[ωB97M-V/SMD//B3LYP-D4] second transition state in the aqueous cleavage of the Ge-Si bond of Ge(SiH3)(OH)2-SiH3 (a cluster model of SiGe) by F⁻ with NH4⁺, 3 further explicit waters, etchant at 1 mol/L, its parts already together, associative path; at this point: Ge-Si breaks: WBI(Ge–Si_leaving) = 0.11, central Ge atomic charge (IAO) = 1.32 e, q_IAO(leaving Si) = -0.28 e
[HSE06//r2SCAN+rVV10] initially bare wurtzite-structure ZnO(10-10) in which each of 1.5 O per nm² has been replaced by 2 Br, 1.34 nm² surface cell: HOMO level of the slab relative to vacuum = -7.28 eV, LUMO energy of the slab with respect to the vacuum level = -4.66 eV
[r2SCAN+rVV10] amorphous SiO2 with 4.1 OH per nm², band of the bend of OH bonded to Si (2 modes per cell) at the reacting site after the step O-H* + Si(nPr)(OMe)3 → O-Si(nPr)(OMe)2* + MeOH, 1.5 nm² cell (remark: such values missed their lab check in r2SCAN+rVV10; one small patch, and a learned potential made the glass; the product may have lower forms): minimum harmonic wavenumber among the band's modes = 1038 1/cm, harmonic vibrational frequency of the band's highest mode = 1063 1/cm, harmonic infrared absorption frequency for surface-normal polarisation = 1062 1/cm, band position (harmonic, electric vector parallel to the surface) = 1051 1/cm
[r²SCAN] interstitial O in amorphous In-Ga-Zn oxide (In:Ga:Zn = 1:1:2), at a site where it rests at charge 0 as a peroxide ion, with O bonded to Ga at 2.14 Å, Zn at 2.16 Å, In at 2.22 Å, and O bonded to Ga at 1.91 Å, Zn at 2.10 Å, Zn at 2.11 Å (remark: a learned potential made the glass; not checked against measurements, and a related check on crystals missed; one site in one model): (0/2−) charge transition level above the VBM = 0.62 eV
[RPBE ΔSCF on r2SCAN+rVV10 geometries] bare CoSi2(111), ending in a Si-Co-Si trilayer, C atom (in C4F5; bonded to F and 2 C) of reacted hexafluorobutadiene (split into C4F5 (on Co and Si) and F (on Si)), coverage 0.91 per nm² (remark: not checked against measurements; other products may be lower): core-level C 1s binding-energy shift (relative to C bonded to 2 C and F in gaseous C4F6, after adding the adsorbate-free surface's work function) = -3.71 eV
[ωB97M-V/C-PCM//B3LYP-D4] aqueous cleavage of the Ge-Ge bond of Ge(GeH3)(OH)2-GeH3 (a cluster model of germanium) by water (helped by F⁻), adduct-free direct pathway, 1 M etchant, 3 added explicit waters (remark: this method missed its lab check; ωB97M-V's barriers for Ge and SiGe are far above those from measured etch rates): effective activation Gibbs energy at 25 °C (maximum rise above the lowest preceding minimum, reactants included) = 107.1 kJ/mol, log10 of the Eyring rate constant per bond (s⁻¹) at 25 °C and 1 M etchant = -6.0
[r2SCAN+rVV10//rev-vdW-DF2] the reaction Mo(acac)3* + O* → Mo(CH3C(O)CC(CH3)O)(acac)2* + OH* on Mo(110), acac: acetylacetonate (remark: this method puts whole depositions too far uphill): reaction energy at infinite separation of the adsorbed species = 0.98 eV
[ωB97M-V//ωB97X-D3(BJ)] the gas-phase dissociation TaO2F⁺ → TaO2 + F⁺ (remark: not checked against measurements): energy change on dissociation at 0 K = 12.94 eV
[rev-vdW-DF2] H adatom overlayer on Rh(211), surface cell area 1.07 nm² (remark: lies above a mixture of thinner and denser layers in rev-vdW-DF2): eΦ at an adsorbate coverage of 15.0 per nm² = 5.66 eV, adsorbate Bader charge, averaged over the adlayer, at 15.0 adsorbates/nm² = -0.13 e
[r2SCAN+rVV10//rev-vdW-DF2] rhodium silicide [Pnma], (001) surface, outer planes as cut: Rh/Si/Si/Rh at depths of 0.0/0.9/1.7/2.6 Å, axes: 5.6 × 3.1 × 6.4 Å (remark: not checked against measurements): work function φ = 4.60 eV
[DD-RSH-CAM] β-silicon nitride, indium-on-silicon substitution (InSi) (remark: this charge state isn't settled): d_min(In–N), q = +1 = 1.98 Å, displacement of In from the lattice site in charge state +1 = 0.11 Å
[ωB97X-D3(BJ)] gaseous InMe2(StBu), name: (tert-butanethiolato)dimethylindium: vibrational zero-point energy = 5.332 eV
[CCSD(T)//PBE0-D3(BJ)] gas-phase reaction GaBr → Ga + Br (remark: not checked against measurements): bond-breaking enthalpy at 298 K = 399.4 kJ/mol
[r²SCAN] ruthenium monosilicide [Pm-3m], free-standing [110] nanowire (d = 0.78 nm), periodic Ru8Si8 cell of 16 atoms, current parallel to the wire, at 300 K (remark: not checked against measurements; magnetic here, unlike the bulk, perhaps spuriously): ballistic conductance Gb with EF shifted by -0.2 eV = 4.45 G₀, ballistic conductance Gb with EF shifted by -0.1 eV = 4.53 G₀, ballistic conductance Gb with EF shifted by +0.1 eV = 4.95 G₀, ballistic conductance Gb with EF shifted by +0.2 eV = 5.00 G₀
[ωB97M-V//ωB97X-D3(BJ)] reaction TaCl4(OH)(g) → TaCl4(g) + OH(g) (remark: not checked against measurements): bond dissociation energy (BDE) at 0 K = 4.28 eV
[harmonic transition-state theory on optB88-vdW//rev-vdW-DF2] conversion of acac* and O* into CH3C(O)CHC(CH2)O* and OH* over Co(0001), acac: acetylacetonate (remark: the same calculation in rev-vdW-DF2 missed its lab check on barriers; the barrier may be too low, as DFT didn't follow the whole path): log10 of the forward rate coefficient in s⁻¹ per surface site at 200 °C, for unit coverages of the reactants = 2.8, log10 of the forward rate coefficient in s⁻¹ per surface site at 300 °C, for unit coverages of the reactants = 4.6, log10 of the forward rate coefficient in s⁻¹ per surface site at 400 °C, for unit coverages of the reactants = 5.9, log10 of the site-normalized backward rate constant in s⁻¹ at unit coverages, 300 °C = 6.6
[HSE] substitutional N at the O site in a-InGaZnO with In:Ga:Zn = 3:1:2, on the site of a host O formerly bound to In (2.10 Å), In (2.18 Å), In (2.21 Å) and In (2.27 Å) (remark: a learned potential made the glass; not checked against measurements, and a related check on crystals missed; one site in one model; includes a lasting rearrangement of the glass): (+/−) charge transition level above the VBM = 1.57 eV
[optB88-vdW//rev-vdW-DF2] reaction Rh(C2H4)2(acac)(g) → Rh(s) + 17/4 C(s) + CO2(g) + 15/4 CH4(g), acac: acetylacetonate (remark: this method missed its lab check, putting depositions too far uphill): reaction energy (electronic) = -3.87 eV, reaction free energy ΔG(T = 200 °C, pi = 1 bar for each gas) = -6.32 eV, reaction free energy ΔG(T = 300 °C, pi = 1 bar for each gas) = -6.78 eV, reaction free energy ΔG(T = 400 °C, pi = 1 bar for each gas) = -7.22 eV
[HSE] alpha-stannous oxide, arsenic-on-tin substitution (AsSn) (remark: this method missed its lab check): most positive stable charge = 1 e, minimum stable charge q_min = 0.00 e
[r2SCAN ΔSCF on r2SCAN+rVV10 geometries] unpassivated silicon (100) in the p(2×2) tilted-dimer structure, surface Si atom (bonded to 3 Si, and to N of the adsorbate; 0.4 Å below the adsorbate-free surface's top heavy atom; one of 2 alike) beside intact adsorbed SiH2(NMe2)2, adsorption density 0.85 nm⁻² (remark: its lab check passed, but had no case like this; partly dissociated, with a bond stretched by over 18%): Si 2p3/2 core ionization energy (relative to the vacuum level of the surface with no adsorbate, calibrated using one experimental peak) = 104.91 eV, silicon 2p3/2 core-electron binding energy shift (ΔCEBE) from the same level in the substrate = 0.67 eV, Si 2p3/2 BE shift from the substrate line (initial-state part only) = 0.53 eV, final-state component of the Si 2p3/2 CLS (referenced to the substrate line) = 0.14 eV
[HSE06 on r2SCAN geometries] amorphous InGaZnO4 of low density (5.53 g/cm³), In atom (bonded to 5 O at 2.09 to 2.16 Å), defect-free, quenched sample 4 (remark: such values missed their lab check, which had only other elements; a learned potential made the glass): ¹¹⁵In NQCC (C_Q) = 229 MHz
[B3LYP-D4/C-PCM with no outer waters] [Pt(NH2OH)(H2O)3]²⁺ in aqueous solution, square planar, singlet, ligand bound by 1 amine N, protonated at O on N; ligand, in any protonation state: hydroxylamine: max. harmonic vib. freq. = 3767 1/cm
[DD-r2SCAN] corundum (aluminium oxide), hydrogen interstitial (H_i), total magnetic moment 0 μB for q = +1 and 1 μB for q = 0 (remark: one charge is never the lowest (negative U); one vibration describes it poorly; from an extrapolated curve; such values missed their lab check): Huang–Rhys S of the final charge state 0 after a vertical transition at the geometry of charge state +1 = 60
[r2SCAN ΔSCF on r2SCAN+rVV10 geometries] bare Ru(0001), C atom (bonded to 3 H and N; one of 8 alike) of intact adsorbed Mo(NMe2)4, coverage 0.99 per nm² (remark: its lab check passed, but had no case like this): EB(C 1s) (EF = 0, calibrated to one experimental line) = 285.53 eV